Simulation summary

compound	method	remark	log10 of the rate constant for desorption in s⁻¹ at 200 °C	log10 of the rate constant for desorption in s⁻¹ at 300 °C	log10 of the rate constant for desorption in s⁻¹ at 400 °C
CpH(ads) on Ru(10-11)	detailed balance with unit sticking on r²SCAN+rVV10//rev-vdW-DF2	the same calculation in rev-vdW-DF2 missed its lab check on binding energies; some starts fell apart, so it may be short-lived	-15.6	-9.7	-5.6
SiF4 adsorbate on Mo3Si(110), Si-terminated	detailed balance with unit sticking on optB88-vdW//rev-vdW-DF2	the same calculation in rev-vdW-DF2 missed its lab check on binding energies	12.2	12.6	12.8